Task: estimate the r2SCAN result for CdTcO4Br (space group C2/m).
Answer: mean atoms-in-molecules (AIM) basin volume for Cd 15.9 Å^3, mean atoms-in-molecules (AIM) basin volume for Tc 11.5 Å^3, mean atoms-in-molecules (AIM) basin volume for O 17.9 Å^3 and mean atoms-in-molecules (AIM) basin volume for Br 38.7 Å^3

Q: What does r²SCAN+rVV10 give for C<sub>8</sub>H<sub>9</sub>NO<sub>3</sub> (space group No. 2)?
A: The mean atoms-in-molecules (AIM) basin volume for C is 8.5 Å^3, the mean atoms-in-molecules (AIM) basin volume for H is 5.6 Å^3, the mean atoms-in-molecules (AIM) basin volume for O is 15.8 Å^3 and the mean atoms-in-molecules (AIM) basin volume for N is 13.3 Å^3.

Q: What does r2SCAN give for RuNb<sub>4</sub>S<sub>8</sub> (space group No. 194)?
A: The mean atoms-in-molecules (AIM) basin volume for Ru is 14.0 Å^3, the mean atoms-in-molecules (AIM) basin volume for Nb is 13.0 Å^3 and the mean atoms-in-molecules (AIM) basin volume for S is 20.6 Å^3.

Q: What does r²SCAN+U+rVV10 give for CrO(AsO4) (space group P21/c)?
A: The mean atoms-in-molecules (AIM) basin volume for Cr is 6.5 Å^3, the mean atoms-in-molecules (AIM) basin volume for As is 7.5 Å^3 and the mean atoms-in-molecules (AIM) basin volume for O is 12.8 Å^3.

Q: What does r2SCAN give for α-sodium monouranate?
A: The mean atoms-in-molecules (AIM) basin volume for Na is 8.4 Å^3, the mean atoms-in-molecules (AIM) basin volume for U is 14.9 Å^3 and the mean atoms-in-molecules (AIM) basin volume for O is 16.3 Å^3.

Q: What does r2SCAN give for Zr<sub>6</sub>ZnTe<sub>2</sub> (space group No. 189)?
A: The mean atoms-in-molecules (AIM) basin volume for Zr is 18.9 Å^3, the mean atoms-in-molecules (AIM) basin volume for Zn is 21.2 Å^3 and the mean atoms-in-molecules (AIM) basin volume for Te is 30.8 Å^3.

Q: What does r2SCAN give for Ni2ZnAl2 (space group P-3m1)?
A: The mean atoms-in-molecules (AIM) basin volume for Ni is 19.5 Å^3, the mean atoms-in-molecules (AIM) basin volume for Zn is 12.9 Å^3 and the mean atoms-in-molecules (AIM) basin volume for Al is 7.9 Å^3.

Task: estimate the r2SCAN result for La4PN2 (space group Cmcm).
Answer: mean atoms-in-molecules (AIM) basin volume for La 23.4 Å^3, mean atoms-in-molecules (AIM) basin volume for P 30.1 Å^3 and mean atoms-in-molecules (AIM) basin volume for N 16.6 Å^3

Q: What does r²SCAN+U give for Pb₂UF₈ (space group I4/mmm, No. 139)?
A: The mean atoms-in-molecules (AIM) basin volume for Pb is 21.4 Å^3, the mean atoms-in-molecules (AIM) basin volume for U is 16.2 Å^3 and the mean atoms-in-molecules (AIM) basin volume for F is 15.5 Å^3.

Q: What does r²SCAN+rVV10 give for SrEu2SbI3 (space group P4/mmm)?
A: The mean atoms-in-molecules (AIM) basin volume for Sr is 20.4 Å^3, the mean atoms-in-molecules (AIM) basin volume for Eu is 22.8 Å^3, the mean atoms-in-molecules (AIM) basin volume for Sb is 54.6 Å^3 and the mean atoms-in-molecules (AIM) basin volume for I is 52.5 Å^3.

Task: estimate the r2SCAN result for La<sub>5</sub>MgIn<sub>6</sub> (space group No. 71).
Answer: mean atoms-in-molecules (AIM) basin volume for La 26.2 Å^3, mean atoms-in-molecules (AIM) basin volume for Mg 8.8 Å^3 and mean atoms-in-molecules (AIM) basin volume for In 35.6 Å^3

Task: estimate the r²SCAN+U result for NaZnCrCl<sub>6</sub> (space group No. 163).
Answer: mean atoms-in-molecules (AIM) basin volume for Na 9.6 Å^3, mean atoms-in-molecules (AIM) basin volume for Zn 10.3 Å^3, mean atoms-in-molecules (AIM) basin volume for Cr 9.1 Å^3 and mean atoms-in-molecules (AIM) basin volume for Cl 29.2 Å^3

Q: What does r²SCAN+rVV10 give for C<sub>22</sub>H<sub>15</sub>Cl<sub>2</sub>O<sub>6</sub>P (space group No. 1)?
A: The mean atoms-in-molecules (AIM) basin volume for C is 10.5 Å^3, the mean atoms-in-molecules (AIM) basin volume for H is 6.0 Å^3, the mean atoms-in-molecules (AIM) basin volume for P is 5.1 Å^3, the mean atoms-in-molecules (AIM) basin volume for O is 16.4 Å^3 and the mean atoms-in-molecules (AIM) basin volume for Cl is 32.2 Å^3.

Task: estimate the r²SCAN+U+rVV10 result for FrNiI<sub>3</sub> (space group No. 194).
Answer: mean atoms-in-molecules (AIM) basin volume for Fr 43.4 Å^3, mean atoms-in-molecules (AIM) basin volume for Ni 12.5 Å^3 and mean atoms-in-molecules (AIM) basin volume for I 44.3 Å^3

Task: estimate the r2SCAN result for YFe<sub>2</sub>B<sub>2</sub>C (space group No. 139).
Answer: mean atoms-in-molecules (AIM) basin volume for Y 13.2 Å^3, mean atoms-in-molecules (AIM) basin volume for Fe 12.2 Å^3, mean atoms-in-molecules (AIM) basin volume for B 8.1 Å^3 and mean atoms-in-molecules (AIM) basin volume for C 14.4 Å^3

Task: estimate the r²SCAN+U result for NiPd<sub>3</sub>O<sub>6</sub> (space group No. 65).
Answer: mean atoms-in-molecules (AIM) basin volume for Ni 9.6 Å^3, mean atoms-in-molecules (AIM) basin volume for Pd 12.6 Å^3 and mean atoms-in-molecules (AIM) basin volume for O 10.3 Å^3

Q: What does r2SCAN give for Ru<sub>9</sub>Al<sub>3</sub>B<sub>8</sub> (space group No. 189)?
A: The mean atoms-in-molecules (AIM) basin volume for Ru is 15.5 Å^3, the mean atoms-in-molecules (AIM) basin volume for Al is 5.2 Å^3 and the mean atoms-in-molecules (AIM) basin volume for B is 6.9 Å^3.

Q: What does r2SCAN give for LaAu<sub>4</sub>Al<sub>8</sub>Si (space group No. 139)?
A: The mean atoms-in-molecules (AIM) basin volume for La is 21.8 Å^3, the mean atoms-in-molecules (AIM) basin volume for Au is 36.9 Å^3, the mean atoms-in-molecules (AIM) basin volume for Al is 8.1 Å^3 and the mean atoms-in-molecules (AIM) basin volume for Si is 27.7 Å^3.

Q: What does r2SCAN give for ordered SrPd<sub>2</sub>In<sub>1.5</sub>Ga<sub>0.5</sub> (space group No. 115)?
A: The mean atoms-in-molecules (AIM) basin volume for Sr is 19.8 Å^3, the mean atoms-in-molecules (AIM) basin volume for Pd is 25.2 Å^3, the mean atoms-in-molecules (AIM) basin volume for In is 22.4 Å^3 and the mean atoms-in-molecules (AIM) basin volume for Ga is 19.9 Å^3.

Task: estimate the r2SCAN result for BaYAuSi<sub>3</sub> (space group No. 69).
Answer: mean atoms-in-molecules (AIM) basin volume for Ba 24.5 Å^3, mean atoms-in-molecules (AIM) basin volume for Y 17.9 Å^3, mean atoms-in-molecules (AIM) basin volume for Au 29.4 Å^3 and mean atoms-in-molecules (AIM) basin volume for Si 22.1 Å^3

Task: estimate the r2SCAN result for Ca<sub>2</sub>Ni<sub>4</sub>RuGe<sub>3</sub> (space group No. 115).
Answer: mean atoms-in-molecules (AIM) basin volume for Ca 12.7 Å^3, mean atoms-in-molecules (AIM) basin volume for Ni 14.9 Å^3, mean atoms-in-molecules (AIM) basin volume for Ru 19.0 Å^3 and mean atoms-in-molecules (AIM) basin volume for Ge 18.5 Å^3

Task: estimate the r2SCAN result for MnPt8Al2 (space group C2/m).
Answer: mean atoms-in-molecules (AIM) basin volume for Mn 10.0 Å^3, mean atoms-in-molecules (AIM) basin volume for Pt 18.1 Å^3 and mean atoms-in-molecules (AIM) basin volume for Al 4.7 Å^3

Q: What does r2SCAN give for Pd5CdP (space group P4/mmm)?
A: The mean atoms-in-molecules (AIM) basin volume for Pd is 16.3 Å^3, the mean atoms-in-molecules (AIM) basin volume for Cd is 14.8 Å^3 and the mean atoms-in-molecules (AIM) basin volume for P is 12.3 Å^3.

Q: What does r2SCAN give for Ca<sub>2</sub>CoAgN (space group No. 123)?
A: The mean atoms-in-molecules (AIM) basin volume for Ca is 13.5 Å^3, the mean atoms-in-molecules (AIM) basin volume for Co is 18.5 Å^3, the mean atoms-in-molecules (AIM) basin volume for Ag is 31.4 Å^3 and the mean atoms-in-molecules (AIM) basin volume for N is 14.1 Å^3.

Q: What does r2SCAN give for Sc2NiP2 (space group P63/mmc)?
A: The mean atoms-in-molecules (AIM) basin volume for Sc is 10.5 Å^3, the mean atoms-in-molecules (AIM) basin volume for Ni is 13.4 Å^3 and the mean atoms-in-molecules (AIM) basin volume for P is 23.5 Å^3.

Task: estimate the r2SCAN result for W5MoCr4 (space group P4/mmm).
Answer: mean atoms-in-molecules (AIM) basin volume for W 16.6 Å^3, mean atoms-in-molecules (AIM) basin volume for Mo 14.4 Å^3 and mean atoms-in-molecules (AIM) basin volume for Cr 10.8 Å^3

Task: estimate the r²SCAN+U result for FeScIn2O6 (space group R3).
Answer: mean atoms-in-molecules (AIM) basin volume for Fe 7.9 Å^3, mean atoms-in-molecules (AIM) basin volume for Sc 8.4 Å^3, mean atoms-in-molecules (AIM) basin volume for In 12.0 Å^3 and mean atoms-in-molecules (AIM) basin volume for O 13.0 Å^3

Q: What does r²SCAN+U give for BiFePaO<sub>6</sub> (space group No. 35)?
A: The mean atoms-in-molecules (AIM) basin volume for Bi is 15.1 Å^3, the mean atoms-in-molecules (AIM) basin volume for Fe is 8.1 Å^3, the mean atoms-in-molecules (AIM) basin volume for Pa is 15.9 Å^3 and the mean atoms-in-molecules (AIM) basin volume for O is 14.1 Å^3.

Task: estimate the r2SCAN result for MgAgAl (space group Pnma).
Answer: mean atoms-in-molecules (AIM) basin volume for Mg 6.7 Å^3, mean atoms-in-molecules (AIM) basin volume for Ag 32.0 Å^3 and mean atoms-in-molecules (AIM) basin volume for Al 16.0 Å^3

Task: estimate the r²SCAN+U result for CrVW2O8 (space group Cmmm).
Answer: mean atoms-in-molecules (AIM) basin volume for Cr 7.8 Å^3, mean atoms-in-molecules (AIM) basin volume for V 8.0 Å^3, mean atoms-in-molecules (AIM) basin volume for W 9.8 Å^3 and mean atoms-in-molecules (AIM) basin volume for O 11.8 Å^3

Task: estimate the r²SCAN+rVV10 result for Li₃Ba₂US₆ (space group C2/m, No. 12).
Answer: mean atoms-in-molecules (AIM) basin volume for Li 4.1 Å^3, mean atoms-in-molecules (AIM) basin volume for Ba 27.3 Å^3, mean atoms-in-molecules (AIM) basin volume for U 18.1 Å^3 and mean atoms-in-molecules (AIM) basin volume for S 34.8 Å^3

Q: What does r2SCAN give for MgAgP (space group F-43m)?
A: The mean atoms-in-molecules (AIM) basin volume for Mg is 6.3 Å^3, the mean atoms-in-molecules (AIM) basin volume for Ag is 22.4 Å^3 and the mean atoms-in-molecules (AIM) basin volume for P is 28.2 Å^3.